[HSE06 on r2SCAN geometries] InN in the P63mc structure containing 8.9×10²⁰ silicon impurities per cubic centimeter on 2.78% of the indium lattice positions, periodic charge-neutral doping, pristine r2SCAN lattice constants, SOC not included (remark: this method missed its lab check): Moss–Burstein shift from rigid-band filling of the pure host to the same electron concentration = 1.732 eV, optical effective mass of the undoped host in the rigid-band approximation at the same electron concentration = 0.383 m_0, ħω_p (unscreened, undoped host in the RBA, equal electron density) = 1.79 eV